Calculations on Li3SeH (space group Pm-3m) (+1% biaxial strain in the (111) plane, other dimensions held) with DFT (PBEsol) yield a strain energy of 0.558 meV per atom and a mean in-plane stress (negative in compression) of 1.073 GPa.

Calculations on the Ga-Al-Bi compound GaAlBi2 (space group No. 25) ((001)-plane biaxial strain: +1.5%) with PET-OMat-S (machine-learned potential) yield a strain energy of 2.576 meV per atom and a mean in-plane stress (negative in compression) of 0.820 GPa.

With r²SCAN+D3(BJ), we obtain for scandium indium telluride (ScInTe3) (space group No. 36) (-1.5% strain applied along the [100] axis) a strain energy of 1.321 meV per atom and a uniaxial stress (tension positive) of -0.846 GPa.

With DFT (PBEsol), we obtain for a nanosheet of InSiTe3 (both in-plane lattice constants changed by -1.5%) a strain energy of 4.309 meV per atom and a mean normal membrane stress (tension positive) of -1.102 N/m.

With r2SCAN meta-GGA, we obtain for Ag (space group Fm-3m) (-1.5% biaxial strain in the (110) plane) (remark: doubtful) a strain energy of 3.854 meV per atom.

Calculations on the Ir-Ni compound Ir8Ni (space group No. 139) (+0.75% strain applied along the [100] axis) with PET-OMat-S (machine-learned potential) yield a strain energy of 1.148 meV per atom and a uniaxial stress (tension positive) of 3.398 GPa.

With PET-OMat-S (machine-learned potential), we obtain for FeCoSi (space group P3m1) (+2% biaxial strain in the (11-20) plane, other dimensions held) a strain energy of 11.93 meV per atom and a mean in-plane stress (negative in compression) of 8.373 GPa.

Calculations on zirconium titanium sulfide (ZrTiS4) (space group No. 10) ((100)-plane biaxial strain: -1.5%) with rev-vdW-DF2 yield a strain energy of 5.001 meV per atom and a mean in-plane stress (negative in compression) of -2.631 GPa.

Calculations on mercury cadmium telluride (Hg2Cd3Te5) (space group No. 160) ((11-20)-plane biaxial strain: +2%) with PET-OMAD-S (machine-learned potential) yield a strain energy of 5.317 meV per atom and a mean in-plane stress (negative in compression) of 1.255 GPa.

Calculations on KNbO3 (space group Pm-3m) (+1% uniaxial strain along [001]) with r²SCAN+D3(BJ)-ATM yield a strain energy of 1.555 meV per atom and a uniaxial stress (tension positive) of 3.871 GPa.

With r2SCAN meta-GGA, we obtain for NbLi3S2Se2 (space group No. 35) ((100)-plane biaxial strain: -1.6%) a strain energy of 1.329 meV per atom and a mean in-plane stress (negative in compression) of -0.345 GPa.

Calculations on Ga3In2As3Sb2 (space group No. 160) (+0.75% strain applied along the [0001] axis) with r2SCAN meta-GGA yield a strain energy of 0.483 meV per atom and a uniaxial stress (tension positive) of 0.788 GPa.

Calculations on strontium lead molybdenum oxide (SrPbMo2O8) (space group No. 82) (-1.6% strain applied along the [001] axis) with MACE-MPA-0 (machine-learned potential) yield a strain energy of 0.798 meV per atom and a uniaxial stress (tension positive) of -1.017 GPa.

Calculations on the Ir-Al compound IrAl8 (space group No. 139) ((110)-plane biaxial strain: -1.5%) with PET-OMAD-S (machine-learned potential) yield a strain energy of 3.960 meV per atom and a mean in-plane stress (negative in compression) of -2.810 GPa.

With HSE06 hybrid DFT, we obtain for indium titanium oxide (In2Ti2O7) (space group No. 12) (+2% biaxial strain in (001), no Poisson relaxation) (remark: doubtful: two programs disagree under PBEsol) a strain energy of 10.09 meV per atom.

With PET-OMAD-S+D3(BJ) (machine-learned potential), we obtain for CS2 (space group P42/mnm) (+0.75% biaxial strain in the (001) plane) (remark: doubtful: it relaxed to a cell whose proportions differ from the given one's by over 8%) a strain energy of 0.284 meV per atom and a mean in-plane stress (negative in compression) of 0.164 GPa.

With PET-OMat-S (machine-learned potential), we obtain for IrN2 (iridium dinitride) (space group No. 14) (-1% strain applied along the [010] axis) a strain energy of 2.568 meV per atom and a uniaxial stress (tension positive) of -8.722 GPa.

Calculations on iron magnesium germanide (FeMg6Ge2) (space group No. 189) ((11-20)-plane biaxial strain: -3%) with r2SCAN meta-GGA (remark: doubtful: the cells may be in different spin or electronic states, so their differences needn't come from the stated change) yield a strain energy of 13.39 meV per atom.

With r²SCAN+D3(BJ), we obtain for C12H8AuN5O3 (space group No. 5) ((001)-plane biaxial strain: -0.75%) a strain energy of 0.193 meV per atom and a mean in-plane stress (negative in compression) of -0.299 GPa.

Calculations on silver zinc gallium sulfide (Ag2ZnGa2S5) (space group No. 8) (-1.5% biaxial strain in (001), no Poisson relaxation) with PET-MAD-S 1.6 (machine-learned potential) yield a strain energy of 4.244 meV per atom and a mean in-plane stress (negative in compression) of -2.216 GPa.

Calculations on AlBN2 (space group No. 115) (+3% biaxial strain in (110), no Poisson relaxation) with PET-OMat-S (machine-learned potential) yield a strain energy of 26.35 meV per atom and a mean in-plane stress (negative in compression) of 16.30 GPa.

Calculations on calcium antimonide (CaSb) (space group No. 194) (+4.5% biaxial strain in (0001), no Poisson relaxation) with r2SCAN meta-GGA (remark: doubtful: the k-mesh, or the interpolation on it, may be too coarse) yield a strain energy of 36.79 meV per atom and a mean in-plane stress (negative in compression) of 3.497 GPa.

Calculations on Sr2RuCuZn6 (space group C2/m) (+3% biaxial strain in the (001) plane, other dimensions held) with PET-OMat-S (machine-learned potential) yield a strain energy of 12.68 meV per atom and a mean in-plane stress (negative in compression) of 2.906 GPa.

Calculations on Zn3STe2 (space group No. 21) (-2.25% biaxial strain in (001), no Poisson relaxation) with Stillinger-Weber (force field) (remark: doubtful: it relaxed to a cell whose proportions differ from the given one's by over 8%) yield a strain energy of 18.53 meV per atom and a mean in-plane stress (negative in compression) of -5.992 GPa.